HISS gives a V_O–NH complex near the a-SiO₂/β-Ga₂O₃(2̄01) interface (1.0 Å into the β-Ga2O3 from interface 1) (remark: one site in one model; a metastable level in HSE06; the passivant doesn't stay bonded at the defect; includes a wider rearrangement of the stack; an unsure charge correction; the same calculation in HSE06 missed its lab check) a transition level above valence band of β-Ga2O3 (+6/+5) of 2.23 eV and a transition level above valence band of β-Ga2O3 (+5/+4) of 4.42 eV. DFT (r2SCAN) gives a near-interface Si vacancy in SiO₂/Si(111) (7.8 Å into the Si from interface 2, at a site bonded to 4 Si) (remark: one site in one model; one charge is only metastable; a nearby site is lower; a lower state of another sort isn't counted; the same calculation in HSE06 missed its lab check) a transition level above valence band of Si (+1/0) of -0.11 eV. hybrid DFT (HSE06) predicts that the Pᵢ defect in ordered AlSb₀.₇₅As₀.₂₅ in P4̄3m (an ordered alloy) has a distance from the P atom to its nearest neighbour, Al (charge +1) of 2.26 Å and a distance from the P atom to its nearest neighbour, Al (charge -1) of 2.31 Å. r2SCAN on HSE06 geometries gives Si on B's site next to Si on B's site in BN in F-43m (charge +1, spin 1/2, about C2v symmetry, nucleus: N with 4 B at 1.57 to 1.59 Å, 2.98 Å from the atom with the most spin, mean of 2 alike) a quadrupole coupling eQVzz/h of ¹⁴N of 0.32 MHz and a net spin on the atom (in its Voronoi cell) of 0.003 electrons. CCSD(T)//ωB97X-D3(BJ) predicts that the gas-phase dissociative electron attachment e⁻ + RuCpH(CO) → RuH(CO) + Cp⁻ (remark: not checked against measurements; some of this molecule's thresholds have a large triples correction) has a thermochemical threshold energy at 0 K of 2.20 eV. ωB97X-D3(BJ) gives the transition state of the gas-phase oxidative addition Rh(MeCp) + CH3OH → RhH(CH3O)(MeCp) (triplet path) a O-H distance (breaking bond) of 1.46 Å, a O-H Mayer bond order (breaking bond) of 0.33, a Rh-O distance (forming bond) of 2.02 Å, a Rh-O Mayer bond order (forming bond) of 0.53, a Rh-H distance (forming bond) of 1.59 Å and a Rh-H Mayer bond order (forming bond) of 0.62. HSE06 on r2SCAN geometries predicts that an O atom (bonded to 3 Ga; 2.70 Å from the defect) at interstitial H (charge -1; as H on metal; nearest metals Ga at 1.8 Å, In at 2.1 Å, Ga at 2.5 Å, Zn at 2.6 Å and Ga at 2.6 Å) in a-InGaZnO (In:Ga:Zn = 1:3:2) (remark: such values missed their lab check; a learned potential made the glass; usually not the lowest form at this charge) has a quadrupole coupling C_Q of ¹⁷O of 6.21 MHz. rev-vdW-DF2 predicts that the reaction Co(acac)3* → Co(CH3C(O)CHC(CH2)O)(acac)2* + H* on Co/Si-terminated CoSi(100) precovered with 20.5 Co per nm² (1.56 nm² cell, acac: acetylacetonate) (remark: this method missed its lab check on clean surfaces' barriers) has an activation barrier from the adsorbed reactant of 0.09 eV, an energy of the transition state relative to the gas-phase reactant of -2.70 eV and an energy of the transition state less that on the clean surface, both relative to the gas of -1.27 eV. DFT (r2SCAN) gives P on In's site next to interstitial H in zinc-blende InP in F-43m (charge +1, C3v symmetry, local vibrational mode: the 5th highest of 9 found about its light atoms, mostly of atoms other than the defect's H and P, 2-fold degenerate) (remark: further local modes may be missing; may lie within the host's longitudinal optical band) a share of the mode's kinetic energy (on a P 1.42 Å from the defect's H) of 0.44, a share of the mode's kinetic energy (on a nearby P, the highest in share of 4 such) of 0.04, a share of the mode's kinetic energy (on a nearby P, the 2nd highest in share of 4 such) of 0.04, a share of the mode's kinetic energy (on a nearby P, the 3rd highest in share of 4 such) of 0.04 and a share of the mode's kinetic energy (on a nearby P, the 4th highest in share of 4 such) of 0.04. B3LYP-D4/C-PCM gives the intermediate in the aqueous cleavage of the Ti-N bond of Ti(OOH)(OH)2-NHTi(OH)3 (a cluster model of titanium nitride in peroxide) by HF with H3O⁺ (3 further explicit waters, etchant at 1 mol/L, its parts already together, a path on which the metal first binds the new group; at this point: with the bond whole and a new group other than water on the metal) an angle between the new bond and the bond to the leaving group of 92 degrees. DFT (r2SCAN) predicts that an In atom (bonded to 5 O; 2.62 Å from the defect) at interstitial H (charge -1; as a hydroxyl; nearest metals In at 2.6 Å, In at 2.7 Å, In at 3.2 Å, In at 3.2 Å and In at 3.4 Å) in amorphous In-Zn oxide (In:Zn = 1:1) (remark: not checked against measurements; a learned potential made the glass; it may ionize in a larger cell; metals trap two of the electrons, and in HSE06 such forms are almost never as stable as charge +1; without the cell's charged background, about 0.2 eV higher per unit of positive charge; with the core hole its sign may differ) has an initial-state In 1s binding-energy shift (relative to its element's mean in the defect-free film) of -0.10 eV and an initial-state In 1s binding-energy shift (relative to the same atom without the defect) of -0.04 eV. r2SCAN+rVV10 gives the etch step (*N)2(*NH)SiH + HCl(g) → (*N)(*NH)SiHCl + *NH (HCl breaking the Si-N back bond (to *N)) on β-Si3N4(0001) with 6.0 Si-H and 6.0 NH per nm² (1.50 nm² cell) (remark: this method missed its lab check on barriers) an activation barrier (from the adsorbed state) of 1.26 eV, a transition-state energy (relative to the separated reactants) of 0.92 eV and a reverse barrier of 0.10 eV. DFT (r2SCAN) gives an O atom (bonded to 2 Ga and 1 Zn; 2.78 Å from the defect) at an O vacancy holding two H (charge +2; as one H on metal and a hydroxyl; the missing O was bonded to 2 Ga and 1 Zn; nearest metals Zn at 1.7 Å, Ga at 1.8 Å, Ga at 3.1 Å, Ga at 3.3 Å and Ga at 3.3 Å) in amorphous Ga-Zn-O with Ga:Zn = 2:1 (remark: such values missed their lab check; a learned potential made the glass; includes a lasting rearrangement of the glass) a quadrupole coupling C_Q of ¹⁷O of 5.85 MHz and a field-gradient asymmetry η of 0.23. transition-state theory on ωB97M-V//r2SCAN+rVV10 gives the reaction O-Co(C5H5)* + H2O → O-Co(OH)* + CpH (co-reactant's ligand exchange; following O-H* + CoCp2 → O-Co(C5H5)* + CpH; the grafted Co is bonded to two O of the surface) on hydroxylated monoclinic HfO2(-111), with 2.3 terminal OH and 2.3 bridging OH per nm² (1.31 nm² cell) (remark: r2SCAN+rVV10 missed its lab check on barriers; a spin crossing wasn't calculated; the barrier may be largely the molecule's release from another site; the products lie above the transition state) a log10 of the rate of crossing the barrier in s⁻¹ (from the gas at 1 Torr, per free site, 400 °C) of 1.3, a log10 of the rate constant of crossing the barrier in s⁻¹ (from the adsorbed state, 100 °C) of -5.8, a log10 of the rate constant of crossing the barrier in s⁻¹ (from the adsorbed state, 200 °C) of -1.9, a log10 of the rate constant of crossing the barrier in s⁻¹ (from the adsorbed state, 300 °C) of 0.7 and a log10 of the rate constant of crossing the barrier in s⁻¹ (from the adsorbed state, 400 °C) of 2.5. HSE06-D3(BJ)//r2SCAN+rVV10 with a ωB97M-V cluster correction predicts that the etch step (*Si)2(*SiF)SiF + CF3(g) → (*Si)(*SiF)SiF(CF3) + *Si• (CF3• breaking the Si-Si back bond) on Si(100)-2×1 with the dangling bond of every dimer atom saturated by one F (1.18 nm² cell) (remark: not checked against measurements) has an adsorption energy before reaction (negative if bound) of -0.19 eV and a reaction energy (from the separated reactants to the product) of -0.61 eV. LC-ωPBE-D3(BJ)/SMD//B3LYP-D4 gives the Ga-O bond-breaking reaction in wet etching of Ga silicate (cluster model [Ga(OH)₃-OSi(OH)₃]⁻) by aqueous HF (3 further explicit waters, etchant at 1 mol/L, an alternative to the lowest path found, a path on which the metal first binds the new group) (remark: this method missed its lab check; the metal has fewer neighbors than in many solids, so may react far more easily than its film; the metal may hold too few waters; ωB97M-V's barriers on metals are below measured ones; forms with a further bridge, which can be much lower, were left out) a Gibbs energy barrier at 25 °C (largest rise from the reactants or any minimum reached first) of 60.3 kJ/mol. RPBE ΔSCF on r2SCAN+rVV10 geometries predicts that a surface Si atom (bonded to 4 Ni and Si, and to N of the adsorbate; 0.1 Å above the adsorbate-free surface's top heavy atom) beside intact adsorbed SiH2(NHtBu)2 on bare (010) surface of NiSi (space group Pnma, b < a and b < c) (coverage 0.44 per nm²) (remark: its lab check passed, but had no case like this; the thin slab distorts; the surface is metastable, as it has a lower form) has a core-level Si 2p3/2 binding energy (from the Fermi level, calibrated to one measured line) of 99.98 eV and a core-level Si 2p3/2 binding-energy shift (relative to the substrate's own line) of 0.31 eV. r2SCAN+rVV10 gives GaN(101̄0) with one OH on each top Ga and one H on each top N, after 2.0 OH per nm² are replaced by Cl (0.99 nm² cell) a shift of the vacuum level from the unmodified surface (against the potential deep in the slab) of 0.52 eV. HISS predicts that interstitial O near the interface of amorphous La2O3 on amorphous SiO2 (4.4 Å into the amorphous La2O3 from interface 1, bonded to 2 La + 1 Si at charge +2, bonded to 2 La + 1 Si at charge -2, Fermi level at the VBM of amorphous La2O3, against O2 molecules) (remark: one site in one model; includes a wider rearrangement of the stack; the defect moves or rebonds away from this site; not checked against measurements) has a formation energy (charge -1) of 2.67 eV. LDA on r2SCAN+rVV10 geometries gives (111)-oriented polar orthorhombic ZrO₂ (space group Pca2_1) between short-circuited (0001)-oriented ruthenium electrodes (6 cation planes thick, hcp Ru strained to fit the film, abrupt single-domain model, polarization counted from cubic fluorite, with 1/2 O added and 1/2 H added for each outermost cation at its top interface, polarized away from the top interface) (remark: the same calculation in HSE06 missed its lab check) an electron barrier (interface that the polarization points away from) of 1.63 eV, an electron barrier (interface that the polarization points toward) of 1.58 eV, a hole barrier (interface that the polarization points away from) of 2.15 eV and a hole barrier (interface that the polarization points toward) of 2.20 eV. harmonic transition-state theory on r2SCAN+rVV10//rev-vdW-DF2 gives the reaction SiHCl3* → SiCl3* + H* on Si-terminated TaSi2(10-12) precovered with 17.7 Ta per nm² (1.53 nm² cell) (remark: the same calculation in rev-vdW-DF2 missed its lab check on clean surfaces' barriers; the layer has a lower arrangement that the search missed; the surface itself rearranges; the path may rise further; only an estimate, as no saddle converged; may be too fast, as any rise to the separated fragments isn't counted) a log10 of the reaction probability per collision from the gas (300 °C) of 0.0. HSE06 on r2SCAN geometries gives an additional gold atom in the amorphous Si₃N₄ matrix (Fermi level at mid-gap) (remark: not checked against measurements; a learned potential made the glass; no lower charge was tried; the guest binds to a flaw of the glass in some cells) a most stable charge state of 1 e. PW6B95-D3(BJ)//ωB97X-D3(BJ) gives Ti(CH₃)Cl₃ + SiH₂Cl₂ → TiH(CH₃)Cl₂ + SiHCl₃ (gas-phase ligand exchange) (remark: not checked against measurements) an activation enthalpy at 298 K (from separated reactants, singlet path) of 106.1 kJ/mol. rev-vdW-DF2 predicts that SiCl₄ adsorbate on tetragonal WSi₂(112) (Si termination) precovered with CO at 9.6 nm⁻² (1.24 nm² cell) (remark: the surface itself rearranges; the layer rearranges into a lower form than its reference; the layer has a lower arrangement that the search missed; the search may have missed a lower arrangement of the layer; may include a further rebuilding of the surface; the layer is metastable) has a longest Cl-Si bond length within the adsorbate of 2.06 Å.